DFT results

| compound | symmetry | system | theory | remark | ideal tensile strength σ$_{ideal}$ at the first Cauchy stress maximum [GPa] | engineering tensile strain at peak stress [%] | relative change in theoretical tensile strength σ$_{th}$ vs. the pure host [%] |
|---|---|---|---|---|---|---|---|
| Mo | Im$\bar{3}$m, cubic | ordered alloy with Ag substituting for 1 of 16 Mo atoms, Mo$_{15}$Ag (Pm-3m), neutral cell, [100] uniaxial tension with lateral and shear stresses relaxed | RPBE | not checked against measurements; earlier instabilities weren't tested | 19.8 | 11.2 | -27.8 |